{"compound": "the reaction Rh(acac)(cod)* → Rh(cod)* + acac* on Rh(211) precovered with 4.5 Si per nm²", "system": "1.78 nm² cell, acac: acetylacetonate, cod: 1,5-cyclooctadiene", "method": "r²SCAN+rVV10//rev-vdW-DF2", "remark": "the same calculation in rev-vdW-DF2 missed its lab check on clean surfaces' barriers; only an estimate, as no saddle converged; the slab's lower magnetic state isn't used", "activation energy (E_a) relative to the adsorbed reactant state [eV]": 0.34, "transition-state energy referenced to the vapour-phase reactant [eV]": -3.68}